{"compound": "hexagonal magnesium diboride", "system": "Lu_Mg, 1 out of 24", "method": "HSE06", "substitution energy [eV]": -1.63}
{"compound": "Ta3C2", "space_group": "R-3m", "system": "Sc_Ta (6-fold site), 1 out of 21", "method": "HSE06", "substitution energy [eV]": -0.65}
{"compound": "Ti4VGe3", "space_group": "C2/c", "system": "W_V, 1 out of 4", "method": "OFR2", "remark": "doubtful: it includes the strain energy of another functional's geometry", "substitution energy [eV]": 0.44}
{"compound": "V3Cr5", "space_group": "Im-3m", "system": "Ni_Cr (next to 8 Cr), 1 out of 20", "method": "HSE06", "substitution energy [eV]": 0.00}
{"compound": "LiBa2AlS4", "space_group": "P2_1/m", "system": "Br_S (site 1 of 3), 1 out of 16", "method": "r2SCAN+D3(BJ)-ATM", "substitution energy [eV]": 1.38}
{"compound": "Hf5AlSn2", "space_group": "C2/c", "system": "Ti_Hf (15-fold site), 1 out of 20", "method": "PBEsol", "substitution energy [eV]": 0.22}
{"compound": "zinc oxide (ZnO)", "space_group": "F-43m", "system": "As_O, 1 out of 16", "method": "HSE06", "remark": "doubtful: it includes the strain energy of another functional's geometry", "substitution energy [eV]": 5.71}
{"compound": "Cu2InAlS3Se", "space_group": "P1", "system": "Mn substituting for Cu (site 1 of 2), 1 in 8", "method": "r2SCAN", "substitution energy [eV]": 0.25}
{"compound": "SnGe5Se5Te", "space_group": "P3m1", "system": "Bi_Sn, 1 out of 4", "method": "PBEsol", "remark": "doubtful", "substitution energy [eV]": 0.80}
{"compound": "Hf2TaSnS8", "space_group": "P3m1", "system": "Ti_Hf (site 2 of 2), 1 out of 8", "method": "HSE06+D3(BJ)", "substitution energy [eV]": 0.95}
{"compound": "InSnSb2", "space_group": "R-3m", "system": "Ga_In, 1 out of 7", "method": "SOGGA", "remark": "doubtful: it includes the strain energy of another functional's geometry", "substitution energy [eV]": 0.10}
{"compound": "MgLaPd4In2", "space_group": "R-3m", "system": "Li_Mg, 1 out of 4", "method": "r2SCAN", "substitution energy [eV]": 0.31}
{"compound": "A15 chromium", "system": "Pd_Cr (12-fold site), 1 out of 32", "method": "mBEEF", "substitution energy [eV]": 0.47}
{"compound": "fluorite-type CoSi2", "space_group": "Fm-3m", "system": "Cd substituting for Co, 1 in 16", "method": "r2SCAN", "substitution energy [eV]": 3.76}
{"compound": "TaWMoP3", "space_group": "P-6m2", "system": "Zr_Ta (site 1 of 2), 1 out of 6", "method": "PBEsol", "substitution energy [eV]": -0.66}
{"compound": "FeCoAl2", "space_group": "Pmma", "system": "Ge_Al (next to 2 Co and 6 Fe), 1 out of 16", "method": "SevenNet-0 (machine-learned potential)", "substitution energy [eV]": 0.27}
{"compound": "Mg3Cd4S6Se", "space_group": "Cm", "system": "Cl substituting for S (site 2 of 6), 1 in 12", "method": "HSE06", "remark": "doubtful: it includes the strain energy of another functional's geometry", "substitution energy [eV]": 1.27}
{"compound": "Sc5ZrRu6", "space_group": "C2/m", "system": "Ti_Sc (site 3 of 3), 1 out of 10", "method": "MACE-MPA-0 (machine-learned potential)", "substitution energy [eV]": -0.51}
{"compound": "InGa4Te7", "space_group": "Pmn2_1", "system": "Si_Ga (site 2 of 2), 1 out of 8", "method": "r2SCAN+rVV10", "substitution energy [eV]": 0.58}
{"compound": "Sc3NbO", "space_group": "R-3m", "system": "Sn_Nb, 1 out of 7", "method": "r2SCAN+D3(BJ)-ATM", "substitution energy [eV]": -3.51}
{"compound": "YScSe2", "space_group": "R-3m", "system": "S_Se, 1 out of 14", "method": "HSE06", "substitution energy [eV]": -0.80}
{"compound": "ordered PdSe0.5S1.5", "space_group": "P2_1", "system": "Te_Se, 1 out of 4", "method": "LDA", "remark": "doubtful: it includes the strain energy of another functional's geometry", "substitution energy [eV]": 0.24}
{"compound": "Sc9In3O2", "space_group": "P-3m1", "system": "N_O, 1 out of 4", "method": "PBEsol", "substitution energy [eV]": 1.77}
{"compound": "Nb3Cu2", "space_group": "I4/mmm", "system": "W_Nb (next to 2 Cu and 12 Nb), 1 out of 15", "method": "AM05", "remark": "doubtful: it includes the strain energy of another functional's geometry", "substitution energy [eV]": -0.11}
{"compound": "NbMoSn4", "space_group": "I4/mcm", "system": "Sb_Sn, 1 out of 16", "method": "SevenNet-l3i5 (machine-learned potential)", "substitution energy [eV]": -0.04}
{"compound": "BiSb2GaSe6", "system": "Cd_Ga in a sheet, 1 out of 4", "method": "SOGGA", "remark": "doubtful: it includes the strain energy of another functional's geometry", "substitution energy [eV]": 0.09}
{"compound": "TiSn3S6Se2", "space_group": "R-3m", "system": "Cl_Se, 1 out of 4", "method": "HSE06", "remark": "doubtful: it includes the strain energy of another functional's geometry", "substitution energy [eV]": -0.53}
{"compound": "HfCrCo", "space_group": "Amm2", "system": "Mn_Co (next to 2 Co, 4 Cr and 6 Hf), 1 out of 12", "method": "LDA", "remark": "doubtful: it includes the strain energy of another functional's geometry", "substitution energy [eV]": 0.24}
{"compound": "B7P2As3Sb2", "space_group": "R3m", "system": "Ge substituting for P (site 1 of 2), 1 in 6", "method": "PBEsol", "remark": "doubtful", "substitution energy [eV]": 1.23}
{"compound": "ScCuSnS3", "space_group": "P2_1/m", "system": "Pb_Cu, 1 out of 6", "method": "LDA", "remark": "doubtful: it includes the strain energy of another functional's geometry", "substitution energy [eV]": 2.27}
{"compound": "ZnAlNO", "space_group": "Pmc2_1", "system": "As_O, 1 out of 8", "method": "MACE-MPA-0 (machine-learned potential)", "substitution energy [eV]": 6.50}
{"compound": "Sr2ZnO3", "space_group": "Immm", "system": "N_O (next to 1 Zn), 1 out of 15", "method": "MACE-MPA-0 (machine-learned potential)", "substitution energy [eV]": 4.93}